In the lab, undoped BaS (NaCl structure, Fm-3m) shows a band gap of 3.81 eV (2 K, indirect, X-Gamma).
Q: What does DFT-HSE06 give for the point defect Sb_S in BaS [I4/mmm, tetragonal] (6.25% Sb-doped, under +1% (001) epitaxial strain)?
A: The computed largest spacing between adjacent energy levels near the Fermi level is 0.996 eV, the computed energy of the lowest unoccupied state relative to the highest occupied state is 0.640 eV, the net spin magnetic moment per cell is 1 Bohr magnetons and the largest local magnetic moment (spin contribution) is 0.328 Bohr magnetons.

Q: What does optB86b-vdW give for a (111)-oriented L12 MnZn₃ surface (film 8.8 angstroms in thickness) (remark: not the ground state)?
A: The net spin moment is 0.85 μB per atom.

Task: estimate the DFT-r2SCAN result for a (010)-oriented η2-AlCu surface [C2/m, monoclinic] (film 4.0 angstroms in thickness).
Answer: γ_surf 1.41 J/m^2

Q: What does DFT-PBEsol give for GaAlNAs [Pm, monoclinic]?
A: The a-axis lattice constant is 5.796 Å, the b is 3.556 Å, the length of lattice vector c is 6.192 Å and the cell angle beta (conventional cell) is 90.65 °.

Q: What does DFT-PBE give for Li₄CdP₂ [R3̄m, rhombohedral]?
A: The stiffness matrix element C13 is 10.24 GPa, the stiffness matrix element C33 is 98.50 GPa, the stiffness matrix element C44 is 6.19 GPa and the Poisson's ratio ν_H in the Hill approximation is 0.282.

Q: What does DFT-PBE give for the (010) surface of MgZn3O4 [Amm2] (11.9 Å film)?
A: The electron affinity is 5.80 eV.

Q: What does DFT (LDA) give for a 2D sheet of Sn₂BiNbO₆ [R3, rhombohedral] (thickness 1 layer)?
A: The electron affinity is 2.93 eV.

Experimentally, BaN2 (C2/c) has a formation enthalpy of -41 kcal/mol (298 K).
Q: What does DFT-r2SCAN give for BaN₂ [C2/c, monoclinic]?
A: The formation energy per atom is -0.66 eV per atom.

Q: What does DFT-PBE give for the neutral point defect V_Si (site 7 of 9) in ordered Ge₀.₂₅Si₀.₇₅ [P3m1, trigonal] (36-site supercell, μ_Si at the Si-rich limit) (remark: doubtful: it includes the strain energy of another functional's geometry)?
A: The ΔE_f is 3.13 eV.

Q: What does PET-OMAD-S (machine-learned potential) give for a (001)-oriented PtPdZn₂ surface [Cmcm, orthorhombic] (film 8.1 angstroms in thickness)?
A: The γ_surf is 1.55 J/m^2.

Q: What does DFT-PBE give for a neutral Zn interstitial in ScZnInO4 [R3m] (28-atom cell, from the pure elements) (remark: doubtful: it includes the strain energy of another functional's geometry)?
A: The ΔE_f is 4.11 eV.

Q: What does DFT-PBEsol give for the neutral point defect V_In in ordered InP₀.₇₅Sb₀.₂₅ [P4̄3m, cubic] (simulation box of 32 atoms)?
A: The computed energy of the lowest unoccupied state relative to the highest occupied state is 0.000 eV.

Q: What does SevenNet-l3i5 (machine-learned potential) give for the point defect Zn_Al in Sc₃AlN [Pm3̄m, cubic] (1 of 7 replaced)?
A: The substitutional energy is 0.49 eV.

Q: What does DFT-PBE give for the neutral point defect Al_Sb in Al₄PAs₂Sb [R3m, rhombohedral] (simulation box of 32 atoms) (remark: doubtful)?
A: The net spin magnetic moment per cell is 0.206 Bohr magnetons and the largest local magnetic moment (spin contribution) is 0.019 Bohr magnetons.

Q: What does DFT-PBEsol give for the (100) surface of Fe2Co4Ni [C2/m] (14.9 Å film)?
A: The net spin moment is 1.78 μB per atom.

Q: What does DFT-PBEsol give for a (100)-oriented Ga₃As₂Sb surface [C2, monoclinic] (film 12.4 angstroms in thickness)?
A: The electron affinity is 4.12 eV.